Eu2Cu6P5 (I4/mmm)
functional: r2SCAN
average second-order on-site IFC of Eu atoms: 109 N/m
average second-order on-site IFC of Cu atoms: 63 N/m
average second-order on-site IFC of P atoms: 138 N/m

ordered AgTe0.5Se0.5 (Cm), electrons in the conduction band
functional: r2SCAN+SOC
remark: The undoped crystal's own electrons and holes change the coefficient by 10 μV/K or more up to 10²¹ per cm³ at 300 K, up to 10²¹ at 600 K and up to 10²¹ at 900 K, and the second set's often at heavier doping and lower temperature too. Those values hang on the overlap, and on giving electrons and holes the same relaxation time. r2SCAN can close a real gap. HSE06 gives these bands no gap
max. power factor/τ (T = 300 K): 1.0 ×10¹⁰ W/(m K² s)
max. power factor/τ (T = 600 K): 4.9 ×10¹⁰ W/(m K² s)
max. power factor/τ (T = 900 K): 11 ×10¹⁰ W/(m K² s)